Simulation summary

Crystal, Space group, Method, Shear modulus of elasticity [GPa], E-modulus [GPa]
Mn₃Sc₂Si, P6₃/mmc, r²SCAN, 71, 164